Calculated properties

HPOF2 (space group Pbca, no. 61) / r2SCAN+rVV10 / theoretical Eg^dir: 7.78 eV
NpTm3K3S8 (space group R-3m, no. 166) / r2SCAN+rVV10 (remark: 4f levels left out) / energy above the convex hull: 11 meV per atom / D_calc: 4.68 g/cm3 / M_tot (excl. 4f): 0.00 μB per formula unit
Ca2PdSi (space group Amm2) / DFT (r2SCAN) / Pd 4d orbital occupancy per atom: 9.5 / occupied Pd 4d band center relative to the Fermi level: -3.46 eV / Si 3p orbital occupancy per atom: 3.8 / occupied Si 3p band center relative to the Fermi level: -2.18 eV
C14H10N8S2 (space group P-1, no. 2) / r2SCAN+rVV10 / average volume of carbon atoms by Bader partitioning: 10.3 Å3 / average volume of hydrogen atoms by Bader partitioning: 6.4 Å3 / average volume of nitrogen atoms by Bader partitioning: 13.0 Å3 / average volume of sulfur atoms by Bader partitioning: 24.0 Å3
Y3SbP (space group Pnma, no. 62) / r2SCAN+rVV10 / Y 4d projected DOS at the Fermi level (states/eV per Y atom): 0.78 / Sb 5s projected DOS at the Fermi level (states/eV per Sb atom): 0.008 / Sb 5p projected DOS at the Fermi level (states/eV per Sb atom): 0.046 / P 3p projected DOS at the Fermi level (states/eV per P atom): 0.061
CoMgSc (space group I4mm, no. 107) / DFT (r2SCAN) / average QTAIM charge of Sc: 1.27 e / average QTAIM charge of Mg: 1.14 e / average QTAIM charge of Co: -2.41 e
MoCoZn2 (space group P4mm) / DFT (r2SCAN) / volume: 13 Å³ per atom
PdSO4 (space group Cc, no. 9) / r2SCAN+rVV10 / average volume of palladium atoms by Bader partitioning: 18.8 Å3 / average volume of sulfur atoms by Bader partitioning: 3.6 Å3 / average volume of oxygen atoms by Bader partitioning: 14.4 Å3
CdHgSe2 (space group Pmn2_1, no. 31) / r2SCAN+rVV10 / Hg 5d orbital occupancy per atom: 10 / DOS-weighted average of E − E_VBM over occupied Hg 5d states: -6.46 eV / Cd 4d orbital occupancy per atom: 10 / DOS-weighted average of E − E_VBM over occupied Cd 4d states: -8.14 eV / Se 4p orbital occupancy per atom: 5.1 / DOS-weighted average of E − E_VBM over occupied Se 4p states: -2.30 eV
cementite (Fe3C) (space group Pnma, no. 62) / DFT (r2SCAN) (remark: elastically unstable) / D_calc: 7.75 g/cm3; vs expt.: density = 7.694 g/cm³ (cementite)
BeHgRbF6 (space group C2, no. 5) / DFT (r2SCAN) / volume: 16 Å³ per atom
NaClF6 (space group C2/m, no. 12) / r2SCAN+rVV10 / volume: 13 Å³ per atom